Simulation summary

Task: estimate the DFT (PBE) result for the (001) surface of LuTaO4 in P2/c (5.2 Å film).
Answer: electron affinity (EA) 3.44 eV

Task: estimate the DFT (PBEsol) result for the (100) surface plane of bronze-phase titanium(IV) oxide (17.5 Å slab).
Answer: electron affinity (EA) 4.73 eV
In the lab, TiO2 (phase not stated) shows an electron affinity of 4.1 eV.

Q: What does PBE+D3(BJ) give for the (11-20) surface plane of silver indium ditelluride (AgInTe2) in R3m (9.2 Å slab)?
A: The electron affinity (EA) is 4.26 eV.

Q: What does rev-vdW-DF2 give for an atomically thin sheet of PbSnO2 in P21/m (2-layer)?
A: The electron affinity (EA) is 3.01 eV.

Q: What does PBE+D3(BJ) give for the (100) surface of In5P2As2Sb in Imm2 (8.7 Å film)?
A: The electron affinity (EA) is 3.89 eV.

Task: estimate the HSEsol result for the (11-20) surface plane of Cd2SeTe in P3m1 (11.0 Å slab).
Answer: electron affinity (EA) 3.88 eV

Q: What does DFT (PBE) give for the (100) surface plane of yttrium orthoniobate (YNbO4) in P21 (5.1 Å slab)?
A: The electron affinity (EA) is 4.07 eV.

Q: What does r2SCAN meta-GGA give for the (101) surface plane of RbInTe2 in I4/mcm (5.6 Å slab)?
A: The electron affinity (EA) is 2.45 eV.

Task: estimate the DFT (PBE) result for the (001) surface plane of cotunnite hafnium(IV) oxide in Pnma (9.8 Å slab).
Answer: electron affinity (EA) 3.86 eV
Measurements on HfO2 (phase not stated) find an electron affinity of 2.5 eV.

Task: estimate the HSE06@PBE result for the (010) surface of Al5P3As2 in Imm2 (9.8 Å film).
Answer: electron affinity (EA) 4.43 eV

Q: What does DFT (PBEsol) give for the (001) surface plane of monoclinic zirconium(IV) oxide (5.2 Å slab)?
A: The electron affinity (EA) is 3.19 eV.
Experimentally, ZrO2 (phase not stated) has an electron affinity of 2.5 eV.

Task: estimate the DFT (PBE) result for the (001) surface of rock-salt CaO in Fm-3m (19.4 Å film).
Answer: electron affinity (EA) 1.12 eV
As measured, CaO (Fm-3m) has an electron affinity of 0.8 eV (approximate).

Task: estimate the r2SCAN meta-GGA result for the (010) surface plane of alumotantite (aluminum orthotantalate) (11.3 Å slab).
Answer: electron affinity (EA) 3.48 eV

Q: What does HSE06 hybrid DFT give for tellurium at the chlorine position in a sheet of plumbous chloride (PbCl2) (doped with 12.5% tellurium) (remark: doubtful)?
A: The electron affinity (EA) is 6.28 eV.

Q: What does HSE06 hybrid DFT give for an atomically thin sheet of BiSbSeTe2 in R3m (2-layer) (remark: doubtful)?
A: The electron affinity (EA) is 5.07 eV.

Q: What does DFT (PBE) give for the (11-20) surface plane of LuScNi2Sb2 in R3m (8.6 Å slab)?
A: The electron affinity (EA) is 3.57 eV.

Q: What does PBE+D3 give for an atomically thin sheet of diantimony triselenide (Sb2Se3) in Pnma (1 layer thick)?
A: The electron affinity (EA) is 4.58 eV.
As measured, Sb2Se3 (Pnma) has an electron affinity of 4.15 eV.

Task: estimate the DFT (PBEsol) result for the (11-20) surface plane of hexagonal-diamond germanium (H-capped slab of thickness 8.0 Å).
Answer: electron affinity (EA) 3.31 eV

Task: estimate the HSEsol result for the (11-20) surface plane of Sc2InAlN4 in P3m1 (5.2 Å slab).
Answer: electron affinity (EA) 2.95 eV

Q: What does rev-vdW-DF2 give for the (100) surface plane of In2AlSb3 in I-4m2 (9.1 Å slab)?
A: The electron affinity (EA) is 4.03 eV.

Task: estimate the r2SCAN+rVV10 result for the (100) surface of TlSe-type TlInS2 in I4/mcm (7.7 Å film).
Answer: electron affinity (EA) 4.63 eV

Q: What does DFT-LDA give for a sheet of alpha-PtO2 in P-3m1 (4 layers)?
A: The electron affinity (EA) is 5.65 eV.

Q: What does PBEsol+D3(BJ) give for an atomically thin sheet of aluminum fluoride oxide (AlOF) in Pmmn (2-layer)?
A: The electron affinity (EA) is 2.44 eV.

Task: estimate the DFT (PBE) result for the (0001) surface plane of ilmenite lithium metaniobate (9.5 Å slab).
Answer: electron affinity (EA) 2.90 eV
Experimentally, LiNbO3 (R3c) has an electron affinity of 1.5 eV.